Calculated properties

At the HSE06 at r2SCAN's lattice level, a substitutional Si impurity at the In site adjacent to interstitial O (Si$_\text{In}$–O$_\text{i}$) in bixbyite indium oxide (Ia$\bar{3}$, no. 206) (charge +1, C1 symmetry) shows an average Si–O bond length over 4 bonds to the defect Si of 1.723 Å and an O-O bond distance at the defect site of 1.436 Å.
At the B3LYP-D4/C-PCM level, the third intermediate in the aqueous cleavage of the B-N bond of B(NH2)2-NHB(NH2)2 (a cluster model of boron nitride) by acid hydrolysis with H3O⁺ (3 further explicit waters, etchant at 1 mol/L, associative path; at this point: adduct) shows an interatomic distance r(B-N) for the bond to the departing group of 1.492 Å, a new-bond length d(B–O) of 1.444 Å and a bond angle between the newly attached and departing groups of 117 degrees.
According to PBEsol on HSE06 geometries, a substitutional La impurity at the Zr site adjacent to a substitutional W impurity at the Hf site (LaZr–WHf) in HZO (HfZrO$_4$) (Pc, no. 7) (polar orthorhombic phase, Hf and Zr in alternate (001) planes, charge -2, spin 3/2, about C1 symmetry, nucleus: O with 1 Hf at 2.05 Å, 1 W at 2.11 Å, 1 Zr at 2.18 Å and 1 La at 2.83 Å, 2.11 Å from the atom with the most spin) has an isotropic ¹⁷O hyperfine constant A$_{iso}$ of -1.02 MHz, a ¹⁷O anisotropic hfi parameter (A∥ − a)/2 of 1.87 MHz and a spin density integrated over the atom's Voronoi cell of 0.119 electrons.
According to binary-encounter-Bethe (BEB) theory on G0W0 levels//ωB97X-D3(BJ), gaseous InCl2(NHtBu) (name: (tert-butylamido)dichloroindium) (remark: not checked against measurements) has an energy of the electron-impact ionisation cross-section maximum of 74 eV.
According to DFT-r2SCAN, an In atom (bonded to 6 O; 3.13 Å from the defect) at interstitial H (charge -1; as a hydroxyl; nearest metals In at 2.5 Å, Ga at 2.7 Å, In at 2.8 Å, In at 2.8 Å and Ga at 2.9 Å) in a-In-Ga-O (cation ratio In:Ga = 2:1) (remark: such values missed their lab check, which had only other elements; a learned potential made the glass; it may ionize in a larger cell; metals trap two of the electrons, and in HSE06 such forms are almost never as stable as charge +1; includes a lasting rearrangement of the glass) has a ¹¹⁵In NQCC (C_Q) of -171 MHz and an asymmetry parameter η of the electric field gradient tensor of 0.70.
At the r2SCAN+rVV10 level, a single Cu adatom on Os(0001) (remark: this method missed its lab check on metal adatoms) shows an adatom adsorption energy, E$_{ads}$ = E(slab+atom) − E(slab) − E(atom) of -3.859 eV.
At the optB88-vdW on rev-vdW-DF2 geometries level, an ordered monolayer of the carboxylic acid C12H24O2 (R-COOH → RCOO* + H*, R = undecyl, H* on a surface anion) on clean ($\bar{1}$11) surface of monoclinic ZrO$_2$ (2.25 molecules per nm², 1 per cell) (remark: not checked against measurements) shows an average reaction energy per adsorbate (uncoated surface and gas as reference, negative = favourable) of -3.52 eV.
At the RPBE at r2SCAN's lattice level, a substitutional Al impurity at the Zn site adjacent to a substitutional In impurity at the Zn site (AlZn–InZn) in zinc blende ZnSe (charge 0, Cs symmetry) shows a mean bond length d_Al–Se from the defect Al to its 3 nearest Se atoms (64-atom host supercell, 1×1×1 k-mesh) of 2.447 Å.
According to r2SCAN ΔSCF on r2SCAN+rVV10 geometries, an O atom (in C3H9OSi; bonded to Si, and to Hf of the surface) of reacted SiMe3(OH) (split into C3H9OSi (on Hf) and H (on O)) on bare m-HfO$_2$($\bar{1}$11) surface (coverage 0.76 per nm²) (remark: not checked against measurements; other products may be lower) has a core-level O 1s binding-energy shift (relative to O bonded to H and Si in gaseous SiMe3(OH)) of -2.90 eV, an initial-state part of the O 1s shift (relative to O bonded to H and Si in gaseous SiMe3(OH)) of -0.41 eV and a final-state (screening) part of the O 1s shift (relative to O bonded to H and Si in gaseous SiMe3(OH)) of -2.49 eV.
According to DFT-r2SCAN, an O atom (bonded to 1 In and 3 Zn; 3.49 Å from the defect) (the lower in coupling of 2 such) at an O vacancy with one H 3.7 Å away (charge -1; as H on metal; the missing O was bonded to 2 In and 2 Zn; the metals nearest to the vacant site are Zn at 1.8 Å, In at 2.0 Å, Zn at 2.3 Å, In at 2.7 Å and In at 3.4 Å) in amorphous In-Ga-Zn oxide (In:Ga:Zn = 5:1:6) (remark: such values missed their lab check; a learned potential made the glass; it may ionize in a larger cell; metals trap two of the electrons, and in HSE06 such forms are almost never as stable as charge +1) has a ¹⁷O quadrupolar coupling constant C_Q of 1.41 MHz and an asymmetry parameter η of the electric field gradient tensor of 0.48.
At the r2SCAN + one-dimensional multiphonon theory with HSE06 coupling level, a substitutional N impurity at the S site (NS) in cubic zinc sulfide (net spin 1 μB at charge 0 and 0 μB at charge -1) (remark: one vibration describes it poorly; one charge would lose its carrier to a band; from an extrapolated curve; such values missed their lab check badly, and real capture can be far faster) shows a direct MPE hole capture cross section at 300 K (initial charge -1) of 5.7e-15 cm².
At the HISS level, a vacant O site near the boundary between a nitrided SiO$_2$ film and the polar faces of the 4H polytype of SiC (2.3 Å into the amorphous SiO2 from interface 1, the Si face, (0001), of 4H-SiC against nitrided SiO2, total charge +1, reaction: Si-H-Si → Si-Si + H on a nearby anion) (remark: one path at one site in one model; a higher saddle may be missing; the products have a lower arrangement; not checked against measurements) shows an activation energy of the reverse reaction of 1.54 eV.